Relaxed structures from a DFT study of these cases:
- a Ga dangling bond (backed by three As) with Mg in place of the Ga near the interface of Al2O3 on In0.5Ga0.5As(110)
- a Ga dangling bond (backed by three As) near the interface of Al2O3 on In0.5Ga0.5As(110)

They can include metastable forms and reference structures, such as a clean host or a free molecule. Learned potentials proposed many of the starting structures, and made any amorphous part.

A periodic cell (Al60As54Ga29H3In24MgO90), relaxed in r2SCAN:
261
Lattice="11.849 0 0 0 12.4576 0 0.4713 -0.3127 30.4117" pbc="T T T"
As 1.537 3.996 0.055
As 1.513 8.4 0.105
As 7.362 8.262 0.185
As 1.625 12.443 0.302
As 7.833 4.138 0.445
Ga 9.082 1.892 0.647
Mg 2.742 6.2 0.725
Ga 8.903 6.459 0.666
Ga 8.934 10.038 0.721
Ga 2.707 10.337 0.822
As 7.72 12.283 0.796
Ga 2.725 2.077 0.856
H 8.518 12.294 2.083
In 0.202 4.101 2.331
In 0.269 8.254 2.42
In 6.148 4.145 2.522
In 6.089 8.233 2.489
In 0.175 12.354 2.494
As 10.478 2.012 2.644
As 4.445 2.128 2.601
As 4.519 6.165 2.58
As 10.455 6.205 2.551
As 4.402 10.257 2.594
As 10.432 10.254 2.646
In 5.83 12.405 2.691
As 1.709 4.127 4.544
As 7.691 4.097 4.635
Ga 3.177 6.152 4.641
Ga 9.055 6.186 4.633
As 1.761 8.209 4.596
As 7.659 8.248 4.6
As 1.74 12.396 4.62
Ga 9.01 2.004 4.668
Ga 3.069 2.057 4.682
Ga 3.081 10.305 4.685
Ga 9.001 10.325 4.67
As 7.596 12.402 4.667
In 0.143 -0.053 6.698
As 4.449 2.032 6.746
As 10.386 2.012 6.724
In 0.134 4.096 6.65
In 6.077 4.093 6.718
As 4.47 6.157 6.734
As 10.385 6.168 6.717
In 0.133 8.241 6.656
In 6.068 8.232 6.693
As 4.473 10.315 6.718
As 10.389 10.33 6.707
In 6.046 -0.046 6.779
As 1.73 -0.056 8.783
As 7.662 -0.051 8.834
Ga 3.077 2.034 8.819
Ga 9.031 2.02 8.811
As 1.701 4.098 8.767
As 7.664 4.088 8.809
Ga 3.074 6.169 8.771
Ga 9.028 6.168 8.803
As 1.712 8.249 8.753
As 7.671 8.243 8.772
Ga 3.089 10.318 8.762
Ga 9.026 10.329 8.773
As 4.464 6.159 10.81
In 6.063 8.227 10.845
As 4.488 10.316 10.788
As 10.369 10.328 10.837
In 11.983 -0.054 10.867
In 6.045 -0.037 10.907
As 4.442 2.023 10.899
As 10.375 2.021 10.896
In 6.06 4.085 10.893
In 11.986 4.084 10.883
As 10.387 6.164 10.886
In 11.98 8.253 10.852
Ga 8.92 10.35 12.844
As 1.768 -0.092 12.925
As 1.77 4.087 12.948
Ga 3.118 6.166 12.865
As 7.622 8.225 12.95
As 1.765 8.251 12.901
Ga 3.166 10.316 12.854
As 7.594 -0.016 13.012
Ga 3.12 2.001 13.011
Ga 8.988 2.027 12.97
As 7.613 4.106 13.013
Ga 9.004 6.166 12.956
In 11.86 -0.117 14.862
In 11.952 8.322 14.937
As 10.271 10.287 14.851
As 4.579 10.387 14.869
As 10.461 2.043 14.975
In 12.05 4.096 15.04
As 4.385 6.159 14.976
As 10.439 6.167 14.995
In 6.007 8.211 15.036
In 6.008 4.08 15.128
As 4.456 1.993 15.154
In 6.236 -0.011 15.307
Ga 2.619 6.457 16.683
Ga 3.029 10.32 16.736
As 1.608 -0.089 16.924
Ga 8.924 10.268 16.915
Ga 2.802 2.03 17.017
As 7.927 3.835 16.986
Ga 9.024 6.026 17.007
As 1.39 8.49 17.145
As 7.578 8.063 17.162
Ga 9.593 1.774 17.299
As 1.507 4.261 17.324
As 7.814 -0.019 17.437
H 3.997 10.45 17.983
H 7.175 3.975 18.296
O 3.593 6.63 18.322
O 10.332 9.98 18.277
O 10.817 2.809 18.452
O 3.399 1.438 18.901
O 9.98 5.538 18.855
O 10.46 0.475 19.038
O 4.982 4.049 19.136
Al 11.341 4.425 19.092
Al 10.982 11.336 19.196
Al 2.101 0.132 19.289
Al 3.789 5.268 19.392
Al 3.862 7.831 19.577
Al 7.041 8.429 19.605
O 5.162 9.011 19.57
Al 9.74 9.091 19.713
O 8.048 9.861 19.676
O 0.788 11.17 19.73
O 8.764 7.649 19.871
Al 11.158 1.812 19.964
Al 4.022 2.668 19.995
O 6.265 11.549 20.063
O 2.779 4.07 20.237
O 3.196 11.266 20.249
O 1.099 1.351 20.273
Al 9.002 6.015 20.25
O 2.297 8.351 20.349
Al 4.852 10.597 20.32
O 5.931 2.281 20.417
Al 6.246 3.998 20.391
O 0.711 5.686 20.416
O 7.348 5.373 20.53
O 4.517 6.48 20.522
Al 1.881 10.094 20.533
O 10.926 3.596 20.741
O 11.287 8.53 20.657
Al 6.308 0.656 20.759
O 10.068 10.732 20.755
Al 8.1 11.186 20.758
Al 0.785 7.38 20.894
O 8.039 0.512 21.111
O 6.696 7.932 21.38
Al 1.665 4.602 21.501
Al 5.938 6.306 21.598
O 10.655 1.187 21.694
O 3.542 2.127 21.679
Al 1.849 1.773 21.801
O 5.457 4.482 21.922
O 9.82 5.921 21.877
Al 11.173 9.939 21.967
O 5.234 0.391 22.077
O 4.975 10.163 22.096
Al 8.995 1.401 22.239
O 1.183 9.95 22.151
Al 10.2 4.186 22.25
O 7.758 10.468 22.388
O 1.133 3.19 22.529
Al 6.456 9.237 22.538
O 8.725 3.137 22.621
O 2.63 5.424 22.726
O 0.566 7.065 22.709
O 1.405 0.485 22.963
Al 4.814 1.95 22.999
Al 10.624 7.138 23.006
Al 11.455 0.41 23.062
O 5.2 6.582 23.167
O 10.413 8.866 23.17
Al 4.753 11.581 23.232
Al 4.336 5.011 23.346
O 11.025 11.228 23.293
O 8.93 0.423 23.717
O 11.122 4.374 23.732
Al 1.96 9.644 23.711
O 2.89 8.162 23.824
O 6.44 1.943 23.893
Al 1.961 6.605 23.912
Al 7.95 11.366 23.945
O 4.264 3.395 24.046
Al 7.565 3.292 24.13
O 3.209 10.867 24.129
O 4.082 0.713 24.163
O 6.141 8.722 24.175
O 6.25 11.664 24.188
Al 0.461 2.983 24.312
O 11.171 1.548 24.375
Al 4.531 7.64 24.397
Al 2.336 0.552 24.488
O 10.122 6.706 24.632
Al 10.707 10.021 24.591
O 6.854 4.721 24.707
O 3.619 6.011 24.918
O 0.688 9.663 24.903
O 2.055 2.224 24.964
O 8.852 10.249 24.954
Al 9.493 1.269 25.234
Al 5.988 0.637 25.283
Al 11.231 5.326 25.273
O 8.806 2.913 25.355
O 0.911 6.386 25.388
Al 3.685 2.773 25.582
O 12.094 3.835 25.87
Al 6.553 8.506 25.896
O 2.052 -0.221 26.036
O 7.71 0.455 25.965
Al 3.328 11.014 25.964
O 7.516 7.001 26.081
O 4.817 8.176 26.117
Al 9.269 7.024 26.169
O 5.013 1.797 26.343
Al 6.824 5.311 26.333
O 4.933 11.469 26.307
O 10.768 10.315 26.362
Al 3.785 5.602 26.646
O 2.996 3.979 26.744
O 10.192 5.636 26.769
O 2.519 9.699 26.812
Al 0.649 9.94 26.759
Al 8.982 10.09 26.786
O 10.079 1.408 26.883
O 7.133 9.816 26.924
Al 1.183 6.814 27.134
Al 8.983 3.045 27.159
O 5.362 5.477 27.171
Al 1.323 3.658 27.276
O 9.45 8.364 27.294
O 2.902 6.953 27.444
O 7.727 4.302 27.502
Al 3.733 8.563 27.51
O 12.142 8.268 27.56
Al 7.92 0.331 27.73
Al 5.756 10.732 27.695
Al 1.758 0.304 27.815
O 0.938 1.946 27.782
O 0.743 5.274 27.949
O 0.497 11.443 27.954
O 9.076 11.459 27.977
Al 4.96 1.216 28.093
O 3.392 0.552 28.242
Al 11.089 1.846 28.243
O 6.279 -0.124 28.304
O 8.043 1.979 28.279
O 10.404 3.496 28.312
Al 10.858 5.199 28.358
O 4.738 9.574 28.476
Al 10.678 8.248 28.63
Al 10.725 11.473 28.786
Al 6.967 3.302 28.876
O 5.429 2.583 29.03
O 10.515 6.598 29.357
O 10.7 0.698 29.504
O 10.575 9.811 29.489

A periodic cell (Al60As54Ga29H3In24MgO90, charge +1, net moment 1 μB), relaxed in r2SCAN:
261
Lattice="11.849 0 0 0 12.4576 0 0.4713 -0.3127 30.4117" pbc="T T T"
As 1.499 3.983 0.075
As 1.493 8.387 0.116
As 7.352 8.276 0.182
As 1.594 12.419 0.319
As 7.834 4.159 0.455
Ga 9.078 1.915 0.651
Mg 2.717 6.183 0.735
Ga 8.898 6.483 0.672
Ga 8.919 10.064 0.715
As 7.707 12.302 0.794
Ga 2.678 2.056 0.873
Ga 2.681 10.321 0.853
H 8.495 12.31 2.088
In 0.168 4.084 2.349
In 0.246 8.239 2.427
In 6.126 4.122 2.515
In 6.068 8.21 2.481
In 0.143 12.332 2.509
As 4.417 2.104 2.604
As 4.497 6.14 2.588
As 10.432 6.194 2.567
As 4.38 10.23 2.62
As 10.451 1.993 2.669
As 10.402 10.234 2.657
In 5.804 12.383 2.683
As 1.68 4.085 4.557
As 7.657 4.051 4.641
Ga 3.149 6.108 4.645
Ga 9.018 6.144 4.637
As 1.738 8.168 4.602
As 7.622 8.203 4.607
As 1.711 12.353 4.635
Ga 3.039 2.014 4.684
Ga 8.975 1.959 4.686
Ga 3.053 10.264 4.709
Ga 8.963 10.28 4.672
As 7.562 12.356 4.673
In 11.945 8.176 6.645
In 6.042 4.025 6.718
In 11.942 4.03 6.652
As 4.435 6.088 6.746
As 10.348 6.104 6.723
In 6.028 8.167 6.695
As 10.351 10.263 6.712
In 0.104 12.336 6.703
As 10.349 1.944 6.753
As 4.41 1.968 6.755
As 4.435 10.25 6.757
In 6.006 12.347 6.777
As 1.673 8.159 8.748
Ga 3.025 1.947 8.812
Ga 8.989 1.928 8.837
As 1.65 4.008 8.781
As 7.628 3.997 8.818
Ga 3.031 6.077 8.773
Ga 8.984 6.081 8.798
As 7.627 8.156 8.782
Ga 3.043 10.23 8.798
Ga 8.983 10.239 8.769
As 1.684 12.313 8.799
As 7.621 12.316 8.841
As 4.428 6.042 10.811
In 6.016 8.12 10.848
In 11.928 8.138 10.824
As 4.435 10.202 10.85
As 10.325 10.222 10.839
As 4.389 1.913 10.893
In 6.012 3.962 10.883
In 11.928 3.975 10.889
As 10.33 6.053 10.89
In 5.987 12.31 10.891
In 11.943 12.292 10.881
As 10.323 1.901 10.953
Ga 8.869 10.228 12.831
Ga 3.096 6.025 12.864
Ga 8.923 6.014 12.934
As 1.724 8.098 12.867
Ga 3.106 10.168 12.918
As 1.746 12.244 12.939
Ga 3.07 1.896 12.993
Ga 8.922 1.885 13.024
As 1.71 3.964 12.961
As 7.548 3.957 13.025
As 7.579 8.103 12.954
As 7.512 12.296 13.028
In 11.824 8.082 14.798
As 10.279 10.159 14.795
In 11.894 12.196 14.906
As 4.37 6.031 14.979
As 10.321 5.962 14.968
As 4.423 10.138 15.036
As 4.401 1.904 15.148
As 10.439 1.865 15.053
In 12.015 3.966 15.075
In 6.016 8.063 15.063
In 6.003 3.953 15.169
In 6.004 12.259 15.23
Ga 2.581 6.329 16.652
Ga 2.708 9.922 16.79
Ga 8.991 10.056 16.865
Ga 2.8 1.965 17.031
As 1.649 12.218 16.992
As 7.937 3.705 17.07
Ga 9.033 5.918 17.07
As 1.052 8.153 17.089
As 7.915 12.279 17.094
As 7.59 7.954 17.201
As 1.508 4.17 17.327
Ga 9.716 1.788 17.433
O 3.575 6.693 18.241
H 3.476 9.51 18.208
O 10.384 10.039 18.259
H 7.208 3.807 18.394
O 10.889 2.898 18.508
O 3.421 1.5 18.907
O 9.99 5.577 18.875
O 10.461 0.572 18.984
O 5 4.153 19.113
Al 11.397 4.525 19.168
Al 11.033 11.419 19.153
Al 2.144 0.185 19.327
Al 3.841 5.412 19.395
Al 3.884 8.04 19.365
O 5.291 9.148 19.55
Al 7.091 8.526 19.624
O 8.098 9.969 19.645
Al 9.795 9.18 19.719
O 0.81 11.25 19.786
O 8.819 7.747 19.879
Al 11.198 1.896 20.005
Al 4.037 2.778 19.974
O 6.317 11.701 19.979
O 2.814 4.194 20.221
O 3.262 11.311 20.19
O 1.129 1.42 20.281
Al 9.017 6.108 20.264
O 2.305 8.412 20.292
Al 4.944 10.701 20.338
O 5.956 2.382 20.412
Al 6.265 4.104 20.369
O 0.698 5.738 20.39
O 4.571 6.687 20.411
O 7.365 5.475 20.505
Al 1.935 10.147 20.527
O 11.33 8.622 20.645
O 10.114 10.832 20.732
Al 6.344 0.763 20.775
O 10.949 3.662 20.784
Al 8.169 11.273 20.763
Al 0.816 7.452 20.86
O 8.083 0.608 21.091
O 6.762 8.028 21.391
Al 1.694 4.685 21.497
Al 5.923 6.438 21.551
O 10.681 1.235 21.68
O 3.571 2.214 21.657
Al 1.884 1.854 21.809
O 5.436 4.616 21.864
O 9.84 6.003 21.882
Al 11.231 10.027 21.954
O 5.252 0.458 22.061
O 1.241 10.022 22.148
O 5.036 10.256 22.089
Al 9.027 1.485 22.246
Al 10.21 4.275 22.273
O 7.797 10.568 22.381
O 1.167 3.273 22.525
O 8.747 3.215 22.628
Al 6.507 9.321 22.551
O 2.658 5.513 22.709
O 0.596 7.129 22.681
O 1.438 0.561 22.961
Al 4.834 2.023 22.992
Al 10.659 7.219 23.005
Al 11.489 0.484 23.062
O 5.206 6.689 23.132
O 10.452 8.949 23.148
Al 4.778 11.657 23.238
Al 4.367 5.103 23.331
O 11.064 11.302 23.284
O 8.964 0.501 23.714
O 11.152 4.457 23.737
Al 1.994 9.718 23.716
O 2.915 8.236 23.827
O 6.462 2.013 23.878
Al 1.987 6.684 23.902
O 4.292 3.477 24.022
Al 7.981 11.452 23.959
O 4.102 0.785 24.146
Al 7.581 3.362 24.139
O 3.25 10.933 24.13
O 6.176 8.802 24.179
O 6.278 11.741 24.18
Al 0.489 3.067 24.312
O 11.198 1.633 24.361
Al 4.559 7.721 24.391
Al 2.363 0.634 24.49
O 10.16 6.794 24.633
Al 10.735 10.091 24.582
O 6.859 4.791 24.702
O 3.659 6.081 24.906
O 0.716 9.735 24.898
O 8.88 10.318 24.945
O 2.085 2.306 24.954
Al 9.524 1.347 25.235
Al 6.007 0.701 25.29
Al 11.263 5.407 25.277
O 8.827 2.986 25.356
O 0.945 6.461 25.383
Al 3.715 2.864 25.57
O 12.121 3.91 25.87
Al 6.582 8.575 25.9
O 2.082 -0.146 26.032
O 7.737 0.517 25.955
Al 3.357 11.086 25.965
O 7.545 7.07 26.075
O 4.844 8.248 26.111
Al 9.299 7.098 26.171
O 5.024 1.866 26.333
Al 6.848 5.383 26.333
O 4.962 11.551 26.3
O 10.792 10.379 26.352
Al 3.813 5.679 26.639
O 3.021 4.057 26.738
O 10.223 5.709 26.768
O 2.542 9.771 26.809
Al 0.67 10.005 26.757
Al 9.011 10.158 26.783
O 10.11 1.484 26.881
O 7.16 9.89 26.92
Al 1.21 6.884 27.137
Al 9.009 3.118 27.161
O 5.388 5.552 27.171
Al 1.349 3.726 27.275
O 9.474 8.434 27.3
O 2.929 7.026 27.437
O 7.752 4.374 27.5
Al 3.76 8.634 27.502
O 12.164 8.336 27.561
Al 7.944 0.398 27.724
Al 5.782 10.804 27.692
Al 1.776 0.371 27.807
O 0.958 2.011 27.775
O 0.513 11.512 27.949
O 0.772 5.342 27.952
O 9.103 11.528 27.973
Al 4.97 1.284 28.091
O 6.301 -0.05 28.297
O 3.406 0.61 28.261
Al 11.111 1.916 28.254
O 8.063 2.047 28.267
O 10.426 3.567 28.316
Al 10.886 5.267 28.36
O 4.762 9.645 28.466
Al 10.702 8.309 28.638
Al 10.746 11.535 28.796
Al 6.984 3.366 28.867
O 5.442 2.659 29.01
O 10.529 6.657 29.363
O 10.709 0.763 29.51
O 10.585 9.87 29.497

A periodic cell (Al60As54Ga29H3In24MgO90, charge +2), relaxed in r2SCAN:
261
Lattice="11.849 0 0 0 12.4576 0 0.4713 -0.3127 30.4117" pbc="T T T"
As 1.506 3.991 0.062
As 1.513 8.395 0.128
As 7.345 8.272 0.176
As 1.603 12.436 0.311
As 7.825 4.147 0.439
Ga 9.077 1.899 0.629
Mg 2.738 6.176 0.716
Ga 8.891 6.469 0.651
Ga 8.919 10.048 0.707
Ga 2.699 10.34 0.831
As 7.71 12.293 0.793
Ga 2.701 2.073 0.853
H 8.51 12.306 2.08
In 0.178 4.106 2.33
In 0.253 8.256 2.421
In 6.139 4.148 2.5
In 6.084 8.235 2.476
In 0.159 12.353 2.495
As 10.46 2.015 2.647
As 4.428 2.136 2.598
As 4.505 6.174 2.587
As 10.433 6.216 2.552
As 4.397 10.264 2.603
As 10.41 10.26 2.647
In 5.821 12.415 2.675
As 1.691 4.128 4.541
As 7.67 4.099 4.628
Ga 3.16 6.146 4.637
Ga 9.039 6.18 4.625
As 1.744 8.213 4.6
As 7.641 8.249 4.6
As 1.723 12.398 4.623
Ga 8.995 2 4.663
Ga 3.055 2.054 4.673
Ga 3.068 10.301 4.681
Ga 8.987 10.32 4.67
As 7.58 12.402 4.663
In 0.12 4.092 6.643
In 0.13 -0.06 6.696
As 4.431 2.034 6.742
As 10.369 2.014 6.73
In 6.064 4.087 6.707
As 4.454 6.159 6.736
As 10.365 6.171 6.716
In 0.121 8.236 6.652
In 6.057 8.225 6.687
As 4.459 10.315 6.721
As 10.371 10.33 6.714
In 6.03 -0.049 6.767
As 1.716 -0.069 8.781
As 7.649 -0.063 8.821
Ga 3.065 2.015 8.814
Ga 9.018 2.003 8.818
As 1.687 4.083 8.761
As 7.643 4.079 8.809
Ga 3.067 6.146 8.774
Ga 9.016 6.146 8.8
As 1.699 8.233 8.752
As 7.652 8.231 8.775
Ga 3.077 10.294 8.761
Ga 9.011 10.308 8.776
As 4.446 6.143 10.824
In 11.972 8.222 10.847
As 4.475 10.301 10.788
As 10.363 10.308 10.836
In 6.029 -0.053 10.888
In 11.979 -0.08 10.869
As 4.426 2.015 10.896
As 10.37 2 10.905
In 6.057 4.064 10.9
In 11.978 4.065 10.879
As 10.372 6.146 10.886
In 6.053 8.203 10.85
Ga 8.915 10.297 12.842
As 1.768 -0.119 12.919
Ga 3.116 6.117 12.889
As 1.752 8.214 12.894
Ga 3.153 10.268 12.852
As 7.599 -0.053 12.977
Ga 3.115 1.974 13.012
Ga 8.986 1.993 12.991
As 1.747 4.05 12.95
As 7.61 4.076 13.022
Ga 9.006 6.128 12.963
As 7.614 8.188 12.95
As 10.275 10.261 14.84
In 11.95 8.27 14.937
As 4.549 10.322 14.866
In 11.886 12.29 14.879
As 10.469 1.984 15.005
As 4.397 6.127 14.989
As 10.425 6.134 15.005
In 6.022 8.171 15.049
As 4.447 1.992 15.148
In 12.042 4.068 15.065
In 6.15 -0.055 15.219
In 6.038 4.047 15.156
Ga 2.634 6.438 16.696
Ga 3.003 10.287 16.743
As 1.63 -0.091 16.926
Ga 8.941 10.126 16.911
Ga 2.806 2.041 17.03
As 7.958 3.764 17.025
Ga 9.052 5.965 17.052
As 1.372 8.461 17.136
As 7.896 -0.107 17.198
As 7.577 7.993 17.183
As 1.518 4.264 17.322
Ga 9.703 1.748 17.398
H 3.982 10.383 17.976
H 7.195 3.929 18.322
O 3.599 6.654 18.33
O 10.343 9.998 18.273
O 10.892 2.854 18.482
O 3.404 1.467 18.892
O 9.991 5.556 18.868
O 10.457 0.53 18.988
O 4.998 4.08 19.139
Al 11.383 4.482 19.153
Al 10.983 11.371 19.181
Al 2.115 0.153 19.298
Al 3.815 5.303 19.414
Al 3.879 7.867 19.579
Al 7.052 8.457 19.625
O 5.187 9.044 19.564
Al 9.757 9.117 19.723
O 8.058 9.896 19.665
O 0.788 11.203 19.724
O 8.777 7.68 19.871
Al 11.183 1.851 19.994
Al 4.033 2.697 19.993
O 6.277 11.612 20.001
O 2.788 4.103 20.233
O 3.205 11.288 20.227
O 1.111 1.371 20.278
Al 9.005 6.046 20.264
O 2.299 8.376 20.332
Al 4.876 10.639 20.308
O 5.943 2.304 20.406
Al 6.258 4.021 20.404
O 0.701 5.694 20.402
O 7.356 5.401 20.527
O 4.537 6.521 20.527
Al 1.885 10.12 20.528
O 11.3 8.563 20.647
O 10.08 10.772 20.742
Al 6.316 0.685 20.775
O 10.925 3.619 20.767
Al 8.119 11.208 20.77
Al 0.788 7.401 20.889
O 8.054 0.538 21.094
O 6.714 7.959 21.389
Al 1.677 4.623 21.509
Al 5.951 6.333 21.61
O 10.658 1.189 21.679
O 3.553 2.15 21.671
Al 1.863 1.794 21.81
O 5.465 4.509 21.925
O 9.822 5.948 21.882
Al 11.185 9.969 21.968
O 5.235 0.405 22.074
O 1.192 9.977 22.145
O 4.993 10.197 22.075
Al 9 1.424 22.241
Al 10.19 4.215 22.27
O 7.764 10.5 22.388
O 1.141 3.212 22.528
Al 6.463 9.266 22.545
O 8.722 3.157 22.624
O 2.642 5.451 22.722
O 0.572 7.079 22.697
O 1.409 0.505 22.964
Al 4.814 1.967 23.007
Al 10.631 7.161 23.014
Al 11.459 0.431 23.063
O 5.209 6.607 23.174
O 10.419 8.89 23.16
Al 4.75 11.597 23.233
O 11.027 11.25 23.291
Al 4.349 5.034 23.359
O 8.933 0.445 23.714
O 11.128 4.403 23.735
Al 1.962 9.662 23.711
O 2.892 8.18 23.819
O 6.437 1.955 23.893
Al 1.967 6.623 23.914
O 4.261 3.413 24.045
Al 7.95 11.393 23.96
Al 7.555 3.308 24.138
O 3.22 10.874 24.127
O 4.077 0.726 24.157
O 6.138 8.753 24.177
O 6.246 11.679 24.187
Al 0.461 3.01 24.315
O 11.169 1.577 24.364
Al 4.532 7.665 24.399
Al 2.336 0.58 24.491
O 10.126 6.733 24.637
Al 10.707 10.04 24.592
O 6.835 4.735 24.709
O 3.622 6.031 24.921
O 0.688 9.682 24.9
O 2.054 2.249 24.967
O 8.854 10.266 24.953
Al 9.495 1.292 25.233
Al 5.979 0.644 25.292
Al 11.233 5.352 25.279
O 8.802 2.933 25.356
O 0.914 6.409 25.389
Al 3.686 2.801 25.588
O 12.09 3.858 25.873
Al 6.554 8.529 25.898
O 2.057 -0.202 26.033
O 7.709 0.462 25.96
Al 3.332 11.028 25.959
O 7.514 7.021 26.077
O 4.817 8.197 26.118
Al 9.267 7.046 26.171
O 5.003 1.811 26.346
Al 6.819 5.333 26.335
O 4.932 11.495 26.311
O 10.768 10.333 26.365
O 2.995 4.004 26.749
Al 3.787 5.626 26.652
O 10.193 5.661 26.773
O 2.518 9.718 26.811
Al 0.65 9.958 26.759
Al 8.981 10.111 26.788
O 10.082 1.43 26.881
O 7.131 9.838 26.927
Al 1.184 6.834 27.137
Al 8.981 3.066 27.159
O 5.363 5.498 27.182
Al 1.321 3.68 27.272
O 9.446 8.384 27.3
O 7.725 4.322 27.502
O 2.903 6.975 27.452
Al 3.735 8.585 27.508
O 12.144 8.289 27.572
Al 7.915 0.348 27.727
Al 5.753 10.751 27.7
Al 1.756 0.328 27.798
O 0.937 1.969 27.782
O 0.743 5.294 27.954
O 0.497 11.468 27.956
O 9.075 11.479 27.981
Al 4.95 1.231 28.098
Al 11.088 1.869 28.243
O 6.275 -0.104 28.308
O 3.381 0.57 28.266
O 8.038 1.997 28.275
O 10.4 3.517 28.318
Al 10.858 5.219 28.359
O 4.732 9.595 28.482
Al 10.674 8.267 28.629
Al 10.725 11.493 28.783
Al 6.956 3.319 28.863
O 5.419 2.6 29.035
O 10.509 6.615 29.365
O 10.694 0.722 29.509
O 10.572 9.829 29.496
